compound  space group  system  functional  remark  electron work function [eV]
Ba3Au2Ge4  -  (001) film, about 9 Å thick (on the ordered crystal's own axes)  DFT-r2SCAN  -  3.24
cubic MgPd2Ga  Fm-3m  (110) slab, film 6.5 angstroms in thickness  r2SCAN-L  doubtful  4.30
Ti2Rh  Cmcm  (001) surface, 10.9 Å film  TASK  -  4.02
Co3Pt4Ni2  -  (100) slab, ~8 Å thick, indexed on the ordered crystal's axes, outermost Pt replaced by Pd  DFT-PBEsol  -  4.64